Compound, Space group, Functional, Result, expt.
CoLaSi, No. 129, LDA, volume 18.5 Å³/atom, -
pentaniobium trisilicide, No. 140, HISS, theoretical band gap 0.00 eV, "band gap 0 eV (metallic, no gap)"
LaIr2GeSi, I4mm, PET-OMat-S (machine-learned potential), lowest optical phonon at the zone centre (negative if imaginary) 106.5 cm⁻¹, -
V5AuC2, Immm, PBEsol, lowest optical phonon at the zone centre (negative if imaginary) 122.1 cm⁻¹, -